Crystal; Space group; Functional; Result
LaTiTaO₆; No. 5; DFT-r2SCAN; elastic constant C46 -7.9 GPa
CaZn2Ti2O7; Imm2; DFT-r2SCAN; "elastic constant C11 173 GPa; elastic constant C12 106 GPa; elastic constant C13 79.2 GPa; elastic constant C22 179 GPa; elastic constant C23 92.7 GPa; elastic constant C33 145 GPa"
Cu₂AlBS₄; No. 82; DFT-r2SCAN; elastic constant C16 0.4 GPa
Ca₄LuO(BO₃)₃; No. 8; DFT-r2SCAN; elastic constant C46 6.5 GPa
BaMgTe₂O₇; No. 40; DFT-r2SCAN; "elastic constant C11 234 GPa; elastic constant C12 53.2 GPa; elastic constant C13 54.0 GPa; elastic constant C22 95.3 GPa; elastic constant C23 29.7 GPa; elastic constant C33 242 GPa"
LiSiON; Pca21; DFT-r2SCAN; "elastic constant C11 261 GPa; elastic constant C12 52.8 GPa; elastic constant C13 44.1 GPa; elastic constant C22 179 GPa; elastic constant C23 48.1 GPa; elastic constant C33 298 GPa"
CaAl2SiO6; C2; DFT-r2SCAN; elastic constant C46 17.1 GPa
MoOF₃; No. 8; r2SCAN+U+rVV10 and HSE06; elastic constant C46 -1.8 GPa
ScTaO₄; No. 30; DFT-r2SCAN; "elastic constant C44 81.9 GPa; elastic constant C55 68.8 GPa; elastic constant C66 109 GPa"
ZnTeO₄; No. 30; DFT-r2SCAN; "elastic constant C44 134 GPa; elastic constant C55 48.8 GPa; elastic constant C66 75.6 GPa"
MnAl₂Te₄; No. 121; r2SCAN+rVV10 and PBEsol+U; "elastic constant C11 52.9 GPa; elastic constant C12 36.4 GPa; elastic constant C13 23.3 GPa; elastic constant C33 45.6 GPa; elastic constant C44 20.4 GPa; elastic constant C66 32.9 GPa"
SrAg2GeSe2S2; C2; DFT-r2SCAN; "elastic constant C44 16.3 GPa; elastic constant C55 19.7 GPa; elastic constant C66 18.7 GPa; elastic constant C15 -12.5 GPa; elastic constant C25 -5.0 GPa; elastic constant C35 -11.9 GPa"
BaCaZnBi₂; No. 36; r2SCAN+rVV10 and r2SCAN; "elastic constant C11 80.9 GPa; elastic constant C12 32.8 GPa; elastic constant C13 19.6 GPa; elastic constant C22 68.3 GPa; elastic constant C23 15.2 GPa; elastic constant C33 57.2 GPa"
ordered AlAs₀.₅P₀.₅; No. 115; DFT-r2SCAN; "elastic constant C11 157 GPa; elastic constant C12 31.6 GPa; elastic constant C13 61.0 GPa; elastic constant C33 127 GPa; elastic constant C44 62.2 GPa; elastic constant C66 32.9 GPa"
Rb₄Al₂S₅; No. 33; r2SCAN+rVV10 and r2SCAN; "elastic constant C44 10.0 GPa; elastic constant C55 10.6 GPa; elastic constant C66 14.3 GPa"
Cu₂ZnSiSe₄; No. 121; DFT-r2SCAN; "elastic constant C11 98.9 GPa; elastic constant C12 59.0 GPa; elastic constant C13 58.9 GPa; elastic constant C33 97.7 GPa; elastic constant C44 43.0 GPa; elastic constant C66 42.3 GPa"
CaMo₂O₇; No. 4; DFT-r2SCAN; elastic constant C46 1.6 GPa
Tl₂CdSnTe₄; No. 121; r2SCAN+rVV10 and r2SCAN; "elastic constant C11 39.7 GPa; elastic constant C12 18.4 GPa; elastic constant C13 16.8 GPa; elastic constant C33 59.8 GPa; elastic constant C44 15.7 GPa; elastic constant C66 14.9 GPa"
wurtzstannite Cu₂HgGeS₄; -; DFT-r2SCAN; "elastic constant C44 24.5 GPa; elastic constant C55 25.7 GPa; elastic constant C66 26.4 GPa"
YSiBO₅; No. 144; DFT-r2SCAN; elastic constant C15 -2.5 GPa
MgZn3S4; Pm; DFT-r2SCAN; "elastic constant C11 133 GPa; elastic constant C12 44.5 GPa; elastic constant C13 46.2 GPa; elastic constant C22 116 GPa; elastic constant C23 55.4 GPa; elastic constant C33 115 GPa"
ordered Mg₀.₂Zn₀.₈Te; No. 156; r2SCAN+rVV10 and r2SCAN; "elastic constant C11 78.8 GPa; elastic constant C12 36.4 GPa; elastic constant C13 27.7 GPa; elastic constant C33 97.1 GPa; elastic constant C44 16.3 GPa; elastic constant C14 0.2 GPa"
BaSb2B2O7; R32; DFT-r2SCAN; "elastic constant C11 184 GPa; elastic constant C12 70.3 GPa; elastic constant C13 47.8 GPa; elastic constant C33 94.5 GPa; elastic constant C44 22.5 GPa; elastic constant C14 5.9 GPa"
LaY₁₅O₂₄; No. 5; DFT-r2SCAN; elastic constant C46 -0.6 GPa
CaZr(SO₄)₃; No. 161; DFT-r2SCAN; "elastic constant C11 99.5 GPa; elastic constant C12 50.7 GPa; elastic constant C13 72.7 GPa; elastic constant C33 82.0 GPa; elastic constant C44 44.6 GPa; elastic constant C14 -16.9 GPa"
Na₃Eu(CO₃)₃; No. 40; r2SCAN and HSE06; "elastic constant C11 134 GPa; elastic constant C12 34.0 GPa; elastic constant C13 42.5 GPa; elastic constant C22 121 GPa; elastic constant C23 40.5 GPa; elastic constant C33 72.2 GPa"
Zn(N₃)₂; No. 5; DFT-r2SCAN; elastic constant C46 1.0 GPa
MgBeSe₂; No. 8; DFT-r2SCAN; "elastic constant C11 113 GPa; elastic constant C12 27.9 GPa; elastic constant C13 46.0 GPa; elastic constant C22 106 GPa; elastic constant C23 42.4 GPa; elastic constant C33 109 GPa"
NiFeGaO4; P4122; r2SCAN+U and HSE06; "elastic constant C11 328 GPa; elastic constant C12 128 GPa; elastic constant C13 162 GPa; elastic constant C33 295 GPa; elastic constant C44 100 GPa; elastic constant C66 66.8 GPa"
SrRuIrO₆; No. 149; r2SCAN and HSE06; "elastic constant C11 225 GPa; elastic constant C12 135 GPa; elastic constant C13 60.8 GPa; elastic constant C33 94.3 GPa; elastic constant C44 38.0 GPa; elastic constant C15 -13.0 GPa"
ZrV₃O₉; No. 9; r2SCAN+U and HSE06; elastic constant C46 0.6 GPa
Na4Al3Si3O12I; P-43n; DFT-r2SCAN; "elastic constant C11 93.1 GPa; elastic constant C12 44.6 GPa; elastic constant C44 35.8 GPa"